Simulation summary

| Formula | Symmetry | System | Method | Work function [eV] |
|---|---|---|---|---|
| Sn4Pd15Y | No. 123 | (1 1 5)-oriented surface | r2SCAN | 4.51 |
| GdFeSi | P4/nmm | (001) surface | r2SCAN | 2.60 |
| CaAs2P | P-1 | (1-10) surface | r2SCAN+rVV10 | 4.95 |
| Ni9Cr2Ti | No. 139 | (1 1 6)-oriented surface | r2SCAN | 4.81 |
| PtV5 | No. 12 | (0 1 0)-oriented surface | r2SCAN | 3.85 |
| Mo2Nb6Hf | No. 12 | (2 0 1)-oriented surface | r2SCAN | 3.91 |
| Ti2Ta2NbC5 | C2/m | (10-3) surface | r2SCAN | 3.61 |
| CuY3 | No. 62 | (1 0 1)-oriented surface | r2SCAN | 3.08 |